First-principles data

According to PBEsol, In3AlN3Sb in Pm has a computed band gap of 0.00 eV.
According to r2SCAN, antiperovskite Sc3InN (+1.5% uniaxial strain along [001]) has a computed band gap of 0.00 eV.
At the r2SCAN level, Cd8Se5STe2 in F222 shows a computed band gap of 0.00 eV.
At the r2SCAN level, NbMoN2 in R-3m (at 3 GPa) shows a computed band gap of 0.00 eV.
According to WC, BiVF6 in R-3 (on the lattice of BiCrF6) (remark: doubtful: it relaxed to a cell whose proportions differ from the given one's by over 8%) has a computed band gap of 0.00 eV.
According to DD-r²SCANH, Ge3SeTe2 in P3m1 has a computed band gap of 0.65 eV.
According to MS1, Cu5SnSi in P4/mmm (-2% uniaxial strain along [110]) has a computed band gap of 0.00 eV.
According to r2SCAN, TlAuSe in Cmcm has a computed band gap of 0.72 eV.
According to DD-RSH-CAM, ZnTe in I4/m has a computed band gap of 2.40 eV. In experiments on ZnTe (cubic, F-43m), the band gap is 2.2 eV (298 K).
At the HSE06 level, Ge2HgS2Te in P-3m1 (at 1.5 GPa) (remark: doubtful) shows a computed band gap of 0.36 eV.
According to r2SCAN, CsRbF4 in C2/m has a computed band gap of 0.52 eV.
At the HSE06 level, Co4Ga3Al in R-3m (at 3 GPa) shows a computed band gap of 0.00 eV.
At the rVV10 level, SrC2 in P-1 (on the lattice of CaC2) shows a computed band gap of 0.96 eV.
At the WC level, perovskite KZnF3 (+2.4% biaxial strain in the (110) plane, other dimensions held) shows a computed band gap of 3.53 eV.
At the LDA level, matlockite-type BaFCl in P4/nmm shows a computed band gap of 5.07 eV.
At the HSE06 level, CuPtF6 in P-1 shows a computed band gap of 3.49 eV.
According to evGW0@PBEsol, Li4NiPtSe4 in Cm has a computed band gap of 1.17 eV.
At the HSE06 level, CdI2-type NiO2 (started as C2/m) shows a computed band gap of 2.30 eV.
According to revPBE0, NaLiMgZrSe4 in P2/m (-0.5% uniaxial strain along [100]) has a computed band gap of 2.06 eV.
At the LDA level, Ga2AlB2As5 in Cm (-0.5% biaxial strain in the (010) plane) shows a computed band gap of 0.58 eV.
At the PBEsol level, IrRhGe4 in P4/mmm shows a computed band gap of 0.00 eV.
According to TPSSh, Fr2KScCl6 in Fm-3m has a computed band gap of 5.22 eV.
At the HSE06 level, La2Li3AlPb4 in P-4m2 shows a computed band gap of 0.00 eV.
At the PBEsol level, Pb8Cd2SeS5Te4 in Cm shows a computed band gap of 0.50 eV.